Computed values

We ran r²SCAN+rVV10 on CaLa2YSe4 [P2/m] and found that its nearest neighbours (Y–Se) is 2.89 Å, its nearest neighbours (Ca–Se) is 2.91 Å and its nearest neighbours (La–Se) is 3.04 Å.

When Ag2CoV2S6 [C2/m] is calculated with r2SCAN, the nearest neighbours (Co–S) is 2.26 Å, the nearest neighbours (V–S) is 2.29 Å and the nearest neighbours (Ag–S) is 2.35 Å.

We ran r2SCAN on LuCuSi [P63/mmc, #194] and found that its nearest neighbours (Cu–Si) is 2.35 Å and its nearest neighbours (Lu–Cu) is 2.97 Å.

We ran r²SCAN+rVV10 on C12H16Cl2CuN4O8 [P-1, #2] and found that its nearest neighbours (N–H) is 1.02 Å, its nearest neighbours (H–C) is 1.08 Å, its nearest neighbours (N–C) is 1.34 Å, its nearest neighbours (O–Cl) is 1.44 Å and its nearest neighbours (N–Cu) is 1.99 Å.

When LaHgSi [Cmcm, #63] is calculated with r2SCAN, the nearest neighbours (Si–Si) is 2.39 Å, the nearest neighbours (Hg–Si) is 2.96 Å and the nearest neighbours (La–Si) is 3.15 Å.

When MnZrTiSe4 [Cm] is calculated with r2SCAN, the nearest neighbours (Ti–Se) is 2.61 Å, the nearest neighbours (Mn–Se) is 2.62 Å and the nearest neighbours (Zr–Se) is 2.64 Å.

When Ca2Cu2As3 [Cmcm, #63] is calculated with r2SCAN, the nearest neighbours (Cu–As) is 2.46 Å, the nearest neighbours (Ca–Cu) is 2.95 Å and the nearest neighbours (Ca–As) is 2.96 Å.

When Ca3Ga4Ge6 [C2/m, #12] is calculated with r2SCAN, the nearest neighbours (Ge–Ge) is 2.48 Å, the nearest neighbours (Ga–Ge) is 2.50 Å, the nearest neighbours (Ca–Ge) is 2.91 Å and the nearest neighbours (Ca–Ga) is 3.05 Å.

We ran r²SCAN+U on K4CePu3O12 [C2/m, #12] and found that its nearest neighbours (Pu–O) is 1.97 Å, its nearest neighbours (Ce–O) is 2.19 Å and its nearest neighbours (K–O) is 2.98 Å.

We ran r2SCAN on HfCoCuAl [P-3m1, #164] and found that its nearest neighbours (Cu–Al) is 2.47 Å, its nearest neighbours (Co–Al) is 2.50 Å and its nearest neighbours (Hf–Co) is 2.61 Å.

We ran r2SCAN on Ba2Pd4AlSn [P-3m1, #164] and found that its nearest neighbours (Pd–Al) is 2.65 Å, its nearest neighbours (Pd–Sn) is 2.67 Å and its nearest neighbours (Ba–Pd) is 3.23 Å.

When Nb4FeBi2 [I4/mcm, #140] is calculated with r2SCAN, the nearest neighbours (Fe–Fe) is 2.45 Å, the nearest neighbours (Nb–Fe) is 2.63 Å and the nearest neighbours (Nb–Bi) is 2.96 Å.

When TlIn2GaBr4 [P2/m] is calculated with r²SCAN+rVV10, the nearest neighbours (Ga–Br) is 3.16 Å, the nearest neighbours (In–Br) is 3.23 Å and the nearest neighbours (Tl–Br) is 3.25 Å.

When jeppeite (K2Ti6O13) [C2/m] is calculated with r2SCAN, the nearest neighbours (Ti–O) is 1.76 Å and the nearest neighbours (K–O) is 2.68 Å.

When Ba6RhPd [P-31c, #163] is calculated with r2SCAN, the nearest neighbours (Ba–Rh) is 3.09 Å and the nearest neighbours (Ba–Pd) is 3.21 Å.

We ran r2SCAN on LiNpSe2 [R-3m, #166] and found that its nearest neighbours (Li–Se) is 2.89 Å and its nearest neighbours (Np–Se) is 2.94 Å.

When Rb3Ce2BiTe6 [C2/m, #12] is calculated with r²SCAN+rVV10, the nearest neighbours (Bi–Te) is 3.17 Å, the nearest neighbours (Ce–Te) is 3.21 Å and the nearest neighbours (Rb–Te) is 3.63 Å.

When Nb2MoIn [P4/mmm, #123] is calculated with r2SCAN, the nearest neighbours (Nb–Mo) is 2.78 Å and the nearest neighbours (Nb–In) is 2.97 Å.

When K3Mg2ZnF9 [P-3m1, #164] is calculated with r2SCAN, the nearest neighbours (Mg–F) is 1.99 Å, the nearest neighbours (Zn–F) is 2.03 Å and the nearest neighbours (K–F) is 2.82 Å.

We ran r²SCAN+U on KFe2Al3Si2O10(OH)2 [P1, #1] and found that its nearest neighbours (H–O) is 0.96 Å, its nearest neighbours (Si–O) is 1.62 Å, its nearest neighbours (Al–O) is 1.74 Å, its nearest neighbours (Fe–O) is 2.06 Å and its nearest neighbours (K–O) is 2.87 Å.

When TiSi2 [Pnma, #62] is calculated with r2SCAN, the nearest neighbours (Si–Si) is 2.42 Å and the nearest neighbours (Ti–Si) is 2.60 Å.

We ran r2SCAN on LaTiAlGe2 [I-4m2] and found that its nearest neighbours (Al–Ge) is 2.62 Å, its nearest neighbours (Ti–Ge) is 2.62 Å and its nearest neighbours (La–Ge) is 3.22 Å.

We ran r2SCAN on Zr3Co2In7 [Cmmm, #65] and found that its nearest neighbours (Co–In) is 2.59 Å, its nearest neighbours (Zr–Co) is 2.67 Å and its nearest neighbours (Zr–In) is 3.02 Å.

When Mn2FeAl [Pmmm, #47] is calculated with r2SCAN, the nearest neighbours (Mn–Al) is 2.63 Å and the nearest neighbours (Mn–Fe) is 2.63 Å.

We ran r2SCAN on Al2C [P63/mmc] and found that its nearest neighbours (Al–C) is 2.07 Å.

When Hf3PdN [Cmcm, #63] is calculated with r2SCAN, the nearest neighbours (Hf–N) is 2.25 Å and the nearest neighbours (Hf–Pd) is 2.75 Å.

When Rb4CaPu3O12 [Im-3m, #229] is calculated with r2SCAN, the nearest neighbours (Pu–O) is 1.92 Å, the nearest neighbours (Ca–O) is 2.38 Å and the nearest neighbours (Rb–O) is 3.04 Å.

We ran r2SCAN on Yb(CH3ON)2(HCO2)3 [C2, #5] and found that its nearest neighbours (N–H) is 1.01 Å, its nearest neighbours (H–C) is 1.09 Å, its nearest neighbours (C–O) is 1.25 Å and its nearest neighbours (Yb–O) is 2.27 Å.

When Hf3TiBi4 [Pmmn, #59] is calculated with r²SCAN+rVV10, the nearest neighbours (Ti–Bi) is 2.94 Å and the nearest neighbours (Hf–Bi) is 2.98 Å.

We ran r²SCAN+rVV10 on Rb2LiLuBr6 [Fm-3m, #225] and found that its nearest neighbours (Li–Br) is 2.67 Å, its nearest neighbours (Lu–Br) is 2.71 Å and its nearest neighbours (Rb–Br) is 3.81 Å.

When Mg5Ga6 [Cmmm, #65] is calculated with r2SCAN, the nearest neighbours (Ga–Ga) is 2.40 Å and the nearest neighbours (Mg–Ga) is 2.71 Å.

We ran r2SCAN on ScPd2Zn2 [C2/m, #12] and found that its nearest neighbours (Pd–Zn) is 2.59 Å and its nearest neighbours (Sc–Pd) is 2.73 Å.